Task: estimate the r2SCAN meta-GGA result for an O atom (bonded to 2 Ga and 1 Zn at 1.82 to 2.07 Å) in reduced-density amorphous InGaZnO4 (ρ = 5.53 g cm⁻³) (defect-free, quenched sample 2) (remark: such values missed their lab check; a learned potential made the glass).
Answer: ¹⁷O C_Q -5.31 MHz and EFG asymmetry parameter η 0.49